Calculated properties

[r2SCAN meta-GGA] monoclinic gallium oxide (Ga2O3) (space group No. 12), β-Ga2O3 prototype, lattice parameters b < c < a, monoclinic angle β = 104°, equal biaxial tensile strains in (001), σ⊥ = 0 (remark: not checked against measurements; approximate; only a few wavevectors were tested): σ_true at first loss of stability (elastic instability) = 15.8 GPa, biaxial engineering strain at first instability = 4.8 %
[r2SCAN-D4//ωB97X-D3(BJ)] the gas-phase dissociative electron attachment e⁻ + Ni(MeCp)F → Ni(MeCp)⁻ + F (remark: not checked against measurements; a ground state's spin is unsure): thermochemical reaction threshold ΔE(0 K) = 4.70 eV
[RPA on r2SCAN's orbitals] extra Cu atom in ordinary-density amorphous SiO2 built by bond switching, defect charge +1, ensemble average over cells (remark: not checked against measurements; the glass is a bond-switching model; from 1 of 2 cells): change from r2SCAN in the barrier to migrate 10 Å from the lowest site = 0.05 eV
[scalar-relativistic r2SCAN] isolated neutral Cl–Se diatomic system, lowest state identified, spin-unrestricted SCF: 2M_S at R = 1.8 Å = 1, 2M_S at R = 2 Å = 1
[DD-PBE0 on HSE06 geometries] monoclinic HfO2 (space group P21/c), Mo on Hf's site, charge -3, spin 1/2, about C1 symmetry, nucleus: O with 3 Hf at 2.09 to 2.19 Å and 1 Mo at 2.17 Å, 2.17 Å from the atom with the most spin (remark: this charge is never the stable one): a_iso(¹⁷O) = 2.58 MHz, axial component of the ¹⁷O hyperfine tensor, (A∥ − A_iso)/2 = -3.35 MHz, eQV_zz/h at the ¹⁷O nucleus = -1.42 MHz, ∫(ρ↑ − ρ↓) dV over the atom's Voronoi cell = 0.034 electrons
[r2SCAN meta-GGA] Au (space group Fm-3m), free-standing 0.99 nm diameter [111] nanowire, 31 atoms per repeat, 300 K, current along the wire, by projection on atomic spheres: fraction of the ballistic conductance carried by undercoordinated atoms = 76.0 %
[r2SCAN+rVV10] P21/c-phase Hf0.5Zr0.5O2 with 6.25% of the cation sites taken by Ga and 3.12% of the anion sites taken by F, zero stress, one Hf15Zr15Ga2O62F2 special quasirandom structure (SQS) (remark: not checked against measurements): total energy difference with respect to the polar Pca2_1 polymorph = -31.8 meV per formula unit
[B3LYP-D4/C-PCM] F⁻-induced Si–N bond scission in Si(OH)3-NH2 (a cluster representing silicon nitride) in water, extra explicit waters: 4, etchant: 1 M, mechanism: associative (remark: this method missed its lab check; ωB97M-V's Si-N barriers are far below those from measured etch rates): free energy rise between the two structures that determine the ωB97M-V barrier (25 °C) = 48.0 kJ mol⁻¹
[DFT (PBEsol)] cluster of 4 Ta atoms on the clean β-Mo2N(001) surface, minimum-energy piled-up or vertical arrangement: shortest intracluster Ta–Ta distance = 2.56 Å, shortest adsorbate–N(surface) distance = 2.08 Å, overall charge state of the cluster from Bader charge analysis = 1.20 e, net spin magnetization of the cluster by Hirshfeld partitioning = 1.5 Bohr magnetons, cluster adhesion energy referenced to the unrelaxed gas-phase cluster in its supported shape (positive means bound) = 10.55 eV
[r2SCAN ΔSCF on r2SCAN+rVV10 geometries] α-Al2O3 (0001) (hydroxylated, bridging OH: 15.3 nm⁻²), O atom (in C2H6AlO3; bonded to O and Al; accepting an H bond from O) of the adsorbed product of the step O-AlMe2* + O3 → O-AlMe(OOOMe)* (earlier: AlMe3 monomer binds at O-H and loses Me as CH4), coverage 0.73 × 10¹⁴ cm⁻² (remark: not checked against measurements; the product may have lower forms): O 1s core-electron binding energy shift (ΔCEBE) relative to O bound to O in an isolated O3 molecule = -5.83 eV, initial-state contribution to the O 1s core-level shift relative to O bonded to O in gas-phase O3 = -4.02 eV, O 1s final-state shift with respect to O bound to O in gas-phase O3 = -1.81 eV
[RPBE on rescaled PBEsol geometries] nickel disilicide (NiSi2), (221) surface plane, fluorite structure, unreconstructed, terrace ending in a whole Si-Ni-Si layer, vicinal to (111), second lowest-energy edge termination in PBEsol at midway chemical potentials, whose least coordinated atom is Ni with 4 neighbours, with 1 fewer Si atom per period than the crystal and its terraces would have (remark: not checked against measurements): work function φ = 4.53 eV
[r2SCAN + SOC] trigonal Hg7Rb2 (space group No. 164), at the r2SCAN equilibrium geometry: specific Sharvin conductance, (0001) plane = 0.258 ×10¹⁵ S/m², specific Sharvin conductance, (10-10) plane = 0.260 ×10¹⁵ S/m², specific Sharvin conductance, (11-20) plane = 0.265 ×10¹⁵ S/m², specific Sharvin conductance, (10-11) plane = 0.274 ×10¹⁵ S/m²
[RPBE//r2SCAN+rVV10] hydroxylated wurtzite ZnO(0001), OH_br density = 5.6 nm⁻² (br = bridging), reaction O-H* + SiMe3(NMe2) → O-SiMe3* + HNMe2 (first ligand exchange), 1.08 nm² supercell (remark: not checked against measurements; the polar slab has an unscreened field): ΔE_rxn from the separated reactants to the separated products = -0.42 eV, energy change from separated reactants to products still adsorbed on the surface = -0.32 eV, desorption energy of the gaseous product = -0.10 eV
[r2SCAN meta-GGA] wurtzite GaN with 50% Sc on the cation sublattice, the Sc atoms occupying only every other basal plane, mechanically free, Ga24Sc24N48 cell, homogeneous polarity inversion along the layered hexagonal pathway (remark: not checked against measurements): polarization switching barrier = 115.4 meV per formula unit, end-point energy difference of the switching path (final minus initial) at fixed dopant arrangement = 0.1 meV per formula unit
[LC-ωPBE-D3(BJ)/SMD//B3LYP-D4] OH⁻-mediated Ge–Si bond scission in the SiGe model cluster Ge(GeH3)2(OH)-SiH3 in water, extra explicit waters: 3, etchant: 1 M, mechanism: associative (remark: this method missed its lab check): G(product complex) − G(separated reactants) at 25 °C = 11.5 kJ mol⁻¹
[RPBE] bismuth cluster containing 6 atoms, supported on molybdenum(110), adsorption only, no surface reaction (remark: the same calculation in r2SCAN+rVV10 missed its lab check): energy of the heaped or upright form less the flat-lying form = 4.14 eV
[transition-state theory on ωB97M(2)//PBE0-D3(BJ)] gas-phase reaction BH2(NHMe) → BH + MeNH2 (remark: not checked against measurements; the saddle lies below the separated products; the program warned about an electronic state): log10[k∞(200 °C)/s⁻¹] = -38.8, log10[k∞(300 °C)/s⁻¹] = -29.0, log10[k∞(400 °C)/s⁻¹] = -22.1
[CCSD(T)//ωB97X-D3(BJ)] gaseous S(O)H2, name: dihydridooxosulfur: vertical ionisation energy (VIE) = 10.26 eV
[r2SCAN+rVV10] Ta(NtBu)(NEt2)3 adsorbed on TiN(111), with a full layer of O in the places of the next N, and H on one O in three, molecularly adsorbed at 0.62 per nm² (remark: an idealized termination; at best metastable, as a reacted form is lower in r2SCAN+rVV10): d_min(H···N) for O-H···N hydrogen bonds donated by the surface = 1.65 Å, largest change in tantalum-nitrogen bond length on adsorption = 0.082 Å, largest change in carbon-nitrogen bond length on adsorption = 0.027 Å
[a collision-limit estimate on r2SCAN-D4//PBE0-D3(BJ)] gas-phase reaction SnMe3(iBu) → SnMe3 + iBu (remark: not checked against measurements): upper bound on log10(k∞/s⁻¹) at 200 °C = -7.9, upper bound on log10(k∞/s⁻¹) at 300 °C = -3.0, upper bound on log10(k∞/s⁻¹) at 400 °C = 0.4
[rev-vdW-DF2] Zn(C2H5)(acac) adsorbed on Ir(111), acac: acetylacetonate: shortest Zn–Ir bond length between adsorbate and surface = 2.50 Å, shortest C–Ir bond length between adsorbate and surface = 2.19 Å, shortest O–Ir bond length between adsorbate and surface = 2.10 Å, d(Zn–C) in the adsorbate = 2.37 Å, maximum C–C bond distance in the adsorbate = 1.52 Å, maximum Zn-O bond length within the adsorbate = 2.11 Å
[transition-state theory on rev-vdW-DF2 on r2SCAN+rVV10 geometries] amorphous SiO2 with one OH group to six Si (modelled as Si36O75H6), one CO2 molecule (remark: not checked against measurements; the glass is a bond-switching model; uncertain by an order of magnitude or more; a real film may be far more permeable; in some cells a lower path may be missing): common logarithm of the infinite-dilution permeability in mol m⁻¹ s⁻¹ Pa⁻¹ at T = 200 °C (median of 5 supercells) = -21.8, common logarithm of the infinite-dilution permeability in mol m⁻¹ s⁻¹ Pa⁻¹ at T = 400 °C (median of 5 supercells) = -19.8
[ωB97M-V//ωB97X-D3(BJ)] reaction CuCl(PH3)(g) + e⁻ → Cu(PH3)⁺(g) + Cl⁻(g) + e⁻ (remark: not checked against measurements): thermochemical reaction threshold ΔE(0 K) = 7.15 eV
[r2SCAN ΔSCF on HSE06 geometries] SiO2 on the polar faces of GaN, Ga atom (bonded to 3 O at 1.78 to 1.92 Å and 1 N at 1.97 Å; 2.5 Å from the defect's centre; 1.2 Å into the amorphous SiO2 from the interface at the N face (000-1) of GaN) at interstitial H (charge +1; 3.6 Å into the amorphous SiO2 from the interface at the N face (000-1) of GaN) in a stack (remark: atoms' shifts narrowly missed their lab check; one small model of the interface; includes this model's interface dipole): Ga 2p binding energy shift referenced to the average in the interior of defect-free GaN = 1.06 eV